Simulation summary

Compound  Space group  System  Functional  Result
cubic IrPS  No. 198  (110)-oriented surface  DFT (r2SCAN)  γ_surf 2.1 J m⁻²
Cu2Ga2Te3Se  C2  -  HSE06 with spin-orbit coupling where it matters, at 300 K  hole density-of-states effective mass (HSE06) 0.53 m_0
Hf2CN  R-3m  (10-14) surface  RPBE  E_ads(N) from RPBE 0.30 eV
monoclinic Cu₂In₂MgS₅  No. 8  -  hybrid DFT (HSE06)  computed direct band gap 1.30 eV; computed energy gap including spin-orbit interaction 1.29 eV; density 4.12 g/cm³; signed distance to the hull of all other phases (positive above) 19 meV/atom